Simulation summary

PBEsol ΔSCF on r²SCAN+rVV10 geometries gives a C atom (in C6H14O3V; bonded to 3 H and C; one of 4 alike) of the adsorbed product of the step Si-H* + VO(OiPr)3 → Si-VO(OiPr)2* + iPrOH on hydrogen-passivated Si(100)-2×1 surface with a single H on every dimer atom (adsorbate coverage of 0.85 per nm²) (remark: its lab check passed, but had no case like this; the product may have lower forms) a C 1s core-level binding energy (CLBE, from the surface's pre-adsorption vacuum level, aligned to one measured peak) of 289.76 eV.
r²SCAN+rVV10 gives the reaction Si-O + HBr → Si-Br + H-O of one molecule with one Si-O bond in amorphous SiO2 of ordinary density, built by bond switching (at one 1.6 Å bond picked as typical, with the attacked Si bonded to 4 O, and the leaving O to 2 Si at an angle of 147° to the bond, in the product) (remark: the glass is a bond-switching model; the attacked bond doesn't fully break) a separation between the Si under attack and the departing O of 1.78 angstrom, a Si···Br separation of the attacked centre and the guest molecule's Br of 2.59 angstrom, a separation between the incoming molecule's Br and the transferred H of 3.84 angstrom and a leaving O–transferred H separation of 0.98 angstrom.
r²SCAN gives a Zn atom (bonded to 4 O; 3.91 Å from the defect) at an O vacancy holding two H (charge +2; as one H on metal and a hydroxyl; the missing O was bonded to 1 In, 1 Ga and 2 Zn; nearest metals Zn at 1.9 Å, Zn at 2.0 Å, Ga at 2.2 Å, In at 2.4 Å and Ga at 3.5 Å) in amorphous In-Ga-Zn oxide (In:Ga:Zn = 1:4:1) (remark: not checked against measurements; a learned potential made the glass; the structure isn't a minimum in HSE06; without the cell's charged background, about 0.2 eV higher per unit of positive charge; with the core hole its sign may differ) an initial-state Zn 1s binding energy relative to the average for zinc in the defect-free film of 0.37 eV and a change in the atom's initial-state Zn 1s binding energy on introducing the defect of 0.09 eV.
r²SCAN with semicore states predicts that an O atom (bonded to 4 Zn at 1.94 to 2.01 Å) in amorphous Ga-Zn mixed oxide with a molar Ga-to-Zn ratio of 1:1 (defect-free quenched configuration #4) (remark: such values missed their lab check; a learned potential made the glass) has a NQCC C_Q for ¹⁷O of 2.67 MHz.
r²SCAN gives polar orthorhombic (Pca21) Hf0.5Zr0.5O2 with Y on 6.25% of the cation sites and Ta on 6.25% of the cation sites (clamped to the polar phase's (001) plane at -2% biaxial strain, in its own lowest orientation, one quasi-random Hf14Zr14Y2Ta2O64 cell) (remark: not checked against measurements) a smallest of the three pseudocubic lattice parameters of 4.960 angstrom, a pseudocubic lattice parameter b$_{pc}$, with a$_{pc}$ ≤ b$_{pc}$ ≤ c$_{pc}$ of 5.167 angstrom and a longest pseudocubic lattice constant of 5.290 angstrom.
r²SCAN predicts that an O atom (bonded to 1 In, 1 Ga and 2 Zn; 2.79 Å from the defect) at an O vacancy with one H 2.6 Å away (charge -1; as H on metal; the missing O was bonded to 2 In and 2 Zn; the metals nearest to the vacant site are In at 1.6 Å, In at 1.9 Å, Zn at 2.6 Å, Zn at 2.7 Å and Zn at 2.9 Å) in amorphous phase of In-Ga-Zn-O with 5:1:6 cation stoichiometry (remark: not checked against measurements; a learned potential made the glass; it may ionize in a larger cell; metals trap two of the electrons, and in HSE06 such forms are almost never as stable as charge +1; without the cell's charged background, about 0.2 eV higher per unit of positive charge; with the core hole its sign may differ) has an initial-state O 1s binding energy relative to the average for oxygen in the defect-free film of -0.19 eV and a change in the atom's initial-state O 1s binding energy on introducing the defect of -0.03 eV.
ωB97M-V/SMD//B3LYP-D4 predicts that the first intermediate in the aqueous cleavage of the Ti-O bond of Ti(OSiH3)2(OH)-OSiH3 (a cluster model of a silicate of Ti) by HF with H3O⁺ (3 further explicit waters, etchant at 1 mol/L, its parts already together, a path on which the metal first binds the new group; at this point: with the bond whole and a new group other than water on the metal) has a Wiberg bond index of the Ti–O bond to the leaving group of 0.56, an IAO-derived charge of the titanium center of 1.51 e, an IAO atomic charge on the departing O atom of -0.93 e and a Ti-F Wiberg bond order (new bond) of 0.71.
HSE06-D3(BJ)//r²SCAN+rVV10 gives a neutral P atom on C's site in (11-20) face of 4H-SiC terminated by hydrogen (A$_{cell}$ = 1.07 nm²) (remark: its k-points omit Γ, so the gap may be too wide) a calculated gap of the thin slab with its surface states (with P in the fifth atomic layer) of 0.74 eV, a highest occupied level of the slab (with P in the fifth atomic layer, relative to vacuum) of -2.64 eV, a lowest unoccupied level of the slab (with P in the fifth atomic layer, relative to vacuum) of -1.90 eV, a calculated gap of the thin slab with its surface states (with P in the top atomic layer, without that site's H) of 4.08 eV, a highest occupied level of the slab (with P in the top atomic layer, without that site's H, relative to vacuum) of -5.96 eV and a lowest unoccupied level of the slab (with P in the top atomic layer, without that site's H, relative to vacuum) of -1.88 eV.
RPBE//r²SCAN+rVV10 predicts that pristine GaAs(110) after adsorption of 8.9 HBr/nm² (1.35 nm² slab cell) (remark: a rebuilt layer, which a real surface needn't reach; r2SCAN+rVV10 missed its lab check on level shifts) has a surface-modification-induced change in vacuum level relative to the electrostatic potential at the slab center of 0.32 eV.
HSE06 ΔSCF predicts that a Ga atom (bonded to 3 N at 1.95 to 2.00 Å; 1.9 Å from the defect's centre; 0.9 Å into the GaN from the interface at the Ga face (0001) of GaN) at an N vacancy (charge 0; spin moment 1 μB; 1.6 Å into the GaN from the interface at the Ga face (0001) of GaN) in a stack of pseudomorphic Al$_{0.25}$Ga$_{0.75}$N layer on a GaN(0001) substrate (remark: atoms' shifts narrowly missed their lab check; one small model of the interface; the alloy is an ordered stand-in; the mean of any spin-split line) has an E$_{B}$(Ga 2p, with defect) − E$_{B}$(Ga 2p, same atom without defect) of -0.23 eV.
HSE06 on r²SCAN geometries gives an In atom (bonded to 6 O; 3.90 Å from the defect) at interstitial H (charge -1; as H on metal; nearest metals In at 1.8 Å, In at 2.2 Å, Zn at 2.8 Å, In at 3.2 Å and Ga at 3.4 Å) in amorphous In-Ga-Zn oxide (In:Ga:Zn = 3:2:1) (remark: such values missed their lab check, which had only other elements; a learned potential made the glass; usually not the lowest form at this charge) a ¹¹⁵In quadrupole coupling C_Q (eQV_zz/h) of 365 MHz.
rev-vdW-DF2 predicts that conversion of the ring species cyclo[C(CF$_{3}$)CHC(CF$_{3}$)OSiHO]* to cyclo[C(CF$_{3}$)CHC(CF$_{3}$)OSiO]* with release of H* onto Cu(111) has a r(Si···H) of the scissile bond in the transition structure of 2.08 angstrom, a magnitude of the TS imaginary frequency with the slab atoms held fixed of 508 cm⁻¹, a transition-state net Bader charge of the adsorbate of -0.13 e and a zero-point energy correction to the forward activation energy of -0.10 eV.